Computed values

Task: estimate the DD-PBE0 on HSE06 geometries result for Ti on Si's site next to a vacancy of Si in 4H-SiC (P63mc) (4H polytype, charge -2, spin 1, on the hexagonal site of Si and the quasi-cubic site of Si, about Cs symmetry, nucleus: C with 3 Si at 1.83 Å, with the most spin, mean of 2 alike).
Answer: isotropic ¹³C hyperfine coupling a 57.6 MHz, axial ¹³C hyperfine coupling b (A∥ = a + 2b) 22.9 MHz and net spin on the atom (in its Voronoi cell) 0.521 electrons